When neutral antisite Sc on the Cu sublattice (site 3 of 3) in Cu5Sc6Mg (No. 65) (36-atom cell, from the pure elements) is calculated with PET-OMAD-S (machine-learned potential), the formation energy is 1.43 eV.
When InCa3N3(001) surface (No. 63) (5.0 Å film) is calculated with DFT-HSE06, the surface energy γ is 0.60 J/m2.
We ran MACE-MPA-0 (machine-learned potential) on RhNbAs2 (No. 62) and found that its G_Hill is 67.73 GPa, its E_Hill is 176.4 GPa, its Poisson's ratio (Voigt–Reuss–Hill average) is 0.303, its longitudinal sound velocity v_l (polycrystalline) is 5.208 km/s, its S-wave velocity of the polycrystalline material is 2.771 km/s and its Debye temperature from elastic constants is 363.8 K.
When PdBaS2(110) surface (No. 63) (5.7 Å film) is calculated with DFT (LDA), the EA is 3.06 eV.
We ran DFT-r2SCAN on Co2MnTa(110) surface (No. 225) (8.3 Å film) and found that its ⟨d_NN⟩ is 2.507 Å, its film thickness (nucleus to nucleus) is 6.393 Å and its minimum atomic pair distance r_min is 2.488 Å.
We ran r2SCAN+D3(BJ) on RbScTe2 (P63/mmc) and found that its m_h* (harmonic average over directions) is 0.360 m_0.
When NbTa2Sc3C6(010) surface (No. 12) (14.3 Å film) is calculated with DFT-r2SCAN, the WF is 3.76 eV.
We ran r2SCAN-L on PdNa2H6(111) surface (No. 225) (4.2 Å film) (remark: doubtful: it includes the strain energy of another functional's geometry) and found that its surface energy γ is 0.21 J/m2.
When Cl at the Se position (next to 4 Cd) in Zn3Cd3Se2Te4 (No. 6) (1 in 4) is calculated with WC, the calculated maximum gap around the Fermi energy is 0.634 eV and the calculated energy gap between occupied and unoccupied states is 0.000 eV.
We ran DFT-PBEsol on Sc at the In position in InSb (No. 156) (1 in 18) and found that its substitution energy E_sub is -0.52 eV.
When Ir at the Mg position in wurtzite MgTe (4.17% Ir) is calculated with DFT (LDA), the total spin magnetic moment of the cell is 3 μ_B and the largest atomic spin magnetic moment is 1.704 μ_B.
When AlGe13C2 (No. 8) (middle pair) is calculated with DFT-HSE06, the density of states within about 0.4 eV of the Fermi energy is 0.130 states/eV per atom.
We ran DFT-HSE06 on PtLaGe2(001) surface (No. 63) (4.4 Å film) and found that its density of states within about 0.2 eV of the Fermi energy is 0.622 states/eV per atom.
When Hg2Cd2MgS5 (No. 44) is calculated with DFT-PBEsol, the enthalpy of formation is -0.62 eV atom⁻¹.
When a neutral vacancy on the Sc sublattice (14-fold site) in Pt2RuSc3 (No. 123) (24-atom cell) is calculated with DFT-PBEsol (remark: doubtful), the density of states within about 0.4 eV of the Fermi energy is 0.378 states/eV per atom.
When NiAlSn (F-43m) is calculated with LAK, the density of states within about 0.4 eV of the Fermi energy is 0.315 states/eV per atom.
We ran DFT-r2SCAN on Rh7V3(100) surface (No. 12) (13.3 Å film) and found that its calculated electronic band gap is 0.00 eV.
We ran PET-OMat-S (machine-learned potential) on Au9Ti (No. 12) and found that its average volume per atom is 17.7 Å^3/atom.
We ran HSE06+D3(BJ) on Sb at the Se position (3-fold site) in Se2Cl (No. 12) (1 in 24) and found that its calculated maximum gap around the Fermi energy is 1.015 eV and its calculated energy gap between occupied and unoccupied states is 0.000 eV.
When a neutral vacancy on the N sublattice in Ti5Ge3N (No. 193) (36-atom cell) is calculated with DFT-PBEsol, the density of states within about 0.4 eV of the Fermi energy is 0.621 states/eV per atom.
When InHg2AgTe4 (No. 121) is calculated with CAM-B3LYP, the calculated maximum gap around the Fermi energy is 2.557 eV and the calculated energy gap between occupied and unoccupied states is 2.557 eV.
When Au at the Pt position (site 1 of 2) in D024 Pt3Ti (No. 194) (1 in 24) is calculated with DFT-r2SCAN, the density of states within about 0.4 eV of the Fermi energy is 0.526 states/eV per atom.
We ran DFT-PBEsol on CdInBr3 (No. 62) and found that its average volume per atom is 29.0 Å^3/atom.
We ran DFT-HSE06 on CuFe2ZrHf (No. 9) (remark: doubtful: it includes the strain energy of another functional's geometry) and found that its alloy formation enthalpy from the C2/c parent compounds Zr2Fe2Cu and Hf2Fe2Cu is -0.021 meV/atom.